Simulation summary

At the r²SCAN level, Pd substituting for Nb in ferroelectric LiNbO3 [R3c] (1 in 8) shows a substitution energy of 10.78 eV. At the sX-LDA level, a 2D form of monoclinic CoFCl [#11] (1-layer-thick film) shows a calculated band gap of 6.08 eV. At the GGA-PBEsol level, the (100) surface of UAsS [P4/nmm] (5.7 Å film) shows a mean distance to the nearest neighbour of 2.664 Å, a distance between the film's outermost nuclei of 3.847 Å and a shortest distance between two atoms of 2.621 Å. At the r²SCAN level, neutral oxygen in an interstitial position in tetragonal YRhPtSi2 [#119] (calculated in a cell of 25 atoms) shows a largest shift of a host atom of 0.420 Å. According to LDA, a 2D form of monoclinic Bi2SSeI2 [#6] (1-layer-thick film) has an electron effective mass of 0.25 m_e. According to r²SCAN, Ti substituting for Sc in YScIn2N4 [P2/m] (1 in 4) (remark: doubtful) has a substitution energy of 1.79 eV. At the DD-r2SCANH level, a neutral gallium vacancy in orthorhombic SrGa2B2O7 [#63] (calculated in a cell of 48 atoms) (remark: doubtful) shows a calculated widest gap near the Fermi level of 3.927 eV and a calculated gap between filled and empty levels of 3.927 eV. At the HSE06 level, a neutral strontium vacancy in tetragonal SrPd4Si2 [#136] (28 atoms per supercell, pure elements as reference) (remark: doubtful: it includes the strain energy of another functional's geometry) shows a formation energy of 2.68 eV. According to r²SCAN, substitutional platinum on the silver site in tetragonal Sc2IrAg [#123] (sublattice concentration 1/8) has a substitution energy of -2.27 eV. At the LDA level, orthorhombic Zr2Ti2Fe2As3 [#38] (remark: doubtful: it includes the strain energy of another functional's geometry) shows a formation energy of -0.88 eV/atom. According to HSE06+D3(BJ), a 2D form of tetragonal OsO2Cl2 [#139] (3 monolayers) (remark: doubtful: the run may have ended in a false, metastable or unconverged electronic or spin state) has a density of states within about 0.2 eV of the Fermi level of 0.415 states/eV per atom and a spin polarisation near the Fermi level of -30.41 %. According to r²SCAN, a neutral tellurium vacancy in a sheet of InTe (indium(II) telluride) (In-rich environment, 36 atoms per supercell) has a formation energy of 1.58 eV. According to r2SCAN+D3(BJ), monoclinic Ti2S2SeTe [#6] has a lattice constant a of 6.039 Å, a lattice constant b of 3.380 Å, a lattice constant c of 6.882 Å, a density of 4.566 g/cm³, a mean distance to the nearest neighbour of 2.482 Å and a mean distance from Ti to its 6 nearest neighbours of 2.557 Å. According to r²SCAN, a neutral antimony vacancy in hexagonal Ba3Sr2Sb3 [#193] (32 atoms per supercell, pure elements as reference) has a formation energy of 3.74 eV. According to HSE06, the (0 1 0) face of monoclinic Cd2Hg3STe4 [#8] (film thickness 4.5 Å) has a calculated band gap of 2.28 eV. At the r²SCAN level, As substituting for Au in TiAu4 [C2/m] (1 in 24) shows a substitution energy of 1.05 eV. According to EV93, substitutional platinum on the gold site in monoclinic RbAuCl4 (rubidium tetrachloroaurate(III)) [#15] (sublattice concentration 1/6) has a net spin moment of the cell of 1.006 μB and a largest spin moment on one atom of 0.549 μB. According to TASK, substitutional gallium on the mercury site in trigonal HgZn2SSe2 [#156] (sublattice concentration 1/4) has a calculated widest gap near the Fermi level of 1.407 eV and a calculated gap between filled and empty levels of 0.000 eV. According to GGA-PBEsol, the (110) surface of YMoN3 [P21/m] (6.0 Å film) has an ionization potential of 5.52 eV. According to GGA-PBEsol, Ni substituting for V (site 3 of 4) in SrV4O10 [P-1] (1 in 8) (remark: doubtful: the moment doesn't fit the electron count, so bands are partly filled on this k-mesh) has a calculated widest gap near the Fermi level of 0.351 eV and a calculated gap between filled and empty levels of 0.000 eV. At the HSE06 level, a neutral molybdenum vacancy (next to 4 Mo and 4 Ta) in orthorhombic Ta5Mo3 [#25] (Mo-rich environment, 32 atoms per supercell) (remark: doubtful: it includes the strain energy of another functional's geometry) shows a formation energy of 4.07 eV. According to HSE06, a neutral titanium vacancy (site 1 of 4) in monoclinic Ti5Nb3C4 [#8] (calculated in a cell of 24 atoms) has a density of states within about 0.4 eV of the Fermi level of 0.407 states/eV per atom. At the rVV10 level, a 2D form of monoclinic InRhF6 [#12] (2 monolayers) shows an electron affinity of 6.07 eV. According to PET-MAD-S 1.6 (machine-learned potential), substitutional silicon on the gallium site (8-fold site) in monoclinic Y3Ir2Ga9 [#12] (sublattice concentration 1/18) has a substitution energy of 0.22 eV.